RuCuAl4 in C2/m by PET-OMat-S (machine-learned potential) (remark: doubtful: it relaxed to a cell whose proportions differ from the given one's by over 8%) → GH 42.31 GPa, Young's modulus E in the Hill approximation 113.7 GPa, Hill-averaged Poisson ratio 0.344, isotropic aggregate VP 5.801 km/s, S-wave velocity of the polycrystalline material 2.830 km/s, Debye temperature (elastic) 390.2 K
lithium lead silicide Li2PbSi in F-43m by WC → density of states within about 0.2 eV of the Fermi energy 0.354 states/eV per atom, average vF 5.942 10⁵ m/s
SbICl6 in P-421m by r2SCAN+rVV10 (remark: doubtful) → mh* (harmonic average over directions) 5.013 m_0
Pb2MgZnTe4 in Pmmm by DFT-LDA → density of states within about 0.2 eV of the Fermi energy 0.254 states/eV per atom